crystal & symmetry & method & remark & formation energy [eV per atom] & experiment \\
\hline
In1 N1 Sc2 & P6₃/mmc, no. 194 & r2SCAN+SOC & doubtful: it includes the strain energy of another functional's geometry & -1.35 & - \\
Ba1 O3 Sn1 & R3̄, no. 148 & AM05 & doubtful: it includes the strain energy of another functional's geometry & -2.16 & - \\
Nb2 Si2 Ta1 & P4/mbm, no. 127 & PET-OMat-S (machine-learned potential) & - & -0.65 & - \\
Cu2 Ni1 Sn4 & C2/m, no. 12 & BEEF-vdW & doubtful: it includes the strain energy of another functional's geometry & -0.03 & - \\
Al2 S3 & I4₁md, no. 109 & PET-OMat-S (machine-learned potential) & - & -1.06 & Al2 S3 (P61): formation enthalpy = -172.9 kcal/mol (298 K, combustion microbomb calorimetry) \\
Al2 Hf2 Ni3 Pd1 & P3m1, no. 156 & MS-B86bl & doubtful: it includes the strain energy of another functional's geometry & -0.71 & - \\
B6 Nb1 W2 & R3̄m, no. 166 & r2SCAN-L & doubtful: it includes the strain energy of another functional's geometry & -0.26 & - \\
P3 Sc4 Se1 & Pm3̄m, no. 221 & MACE-MPA-0 (machine-learned potential) & - & -1.58 & - \\
Au1 Ge1 P2 & I4̄2d, no. 122 & r²SCAN & - & -0.01 & - \\
Cd6 Se1 Te5 & I222, no. 23 & r²SCAN & doubtful: it includes the strain energy of another functional's geometry & -0.48 & - \\
Mg3 Pb4 Se7 & C2/m, no. 12 & r²SCAN & - & -0.95 & - \\
Ta1 W7 & Pm3̄, no. 200 & r²SCAN & - & 0.12 & - \\